[DFT-PBEsol] SSc4Se3 in Cmmm, point defect Cl_Se (site 2 of 2), sublattice concentration 1/12: substitutional energy = 0.90 eV
[BEEF-vdW] Hf12CoPt3 in Fm-3: density of states within about 0.4 eV of the Fermi energy = 1.164 states/eV per atom, Hf3Pt–Hf3Co mixing energy (Pm-3n endmembers as reference) = 0.861 meV atom⁻¹
[DFT (r2SCAN)] Pd2Pt8Rh in C2/m, (100) surface, 13.6 Å thin film: surface energy γ = 1.94 J/m2
[HSE12s] Cu2Eu3P4Zn2 in P-3m1, neutral point defect P_Zn, simulation box of 33 atoms: density of states within about 0.4 eV of the Fermi energy = 0.145 states/eV per atom, spin polarization around the Fermi energy = 31.62 %, total spin magnetic moment of the cell = 62.16 μ_B, largest single-site spin moment (m_max) = 6.953 μ_B
[DFT-PBEsol] Ag3Ni3O8Te in C2/m, neutral point defect V_O (next to 2 Ni and 1 Te), simulation box of 30 atoms (remark: doubtful: the average over energy may be far from the value at the Fermi level itself, and can even change the other way): spin polarization around the Fermi energy = 47.41 %
[DFT-PBEsol] BiO2Sc2 in I4/mmm: volume per atom = 16.7 Å³/atom
[hybrid DFT (HSE06)] Al2N8Sn3Zn3 in P-4, neutral point defect V_Al (site 2 of 2), 32-site supercell, all Δμ = 0 relative to the elemental phases (remark: doubtful: it includes the strain energy of another functional's geometry): defect formation energy = 8.81 eV
[optB88-vdW] AlCu2Ta in P4/mmm, (110) surface, 4.0 Å thin film (remark: doubtful): density of states within about 0.2 eV of the Fermi energy = 0.661 states/eV per atom